2H-PbI2 [P-3m1] by a thermal average over PBEsol's bands (fitted to HSE06's, with spin-orbit coupling) → hole transport effective mass m*_σ from HSE06 bands 0.652 m_e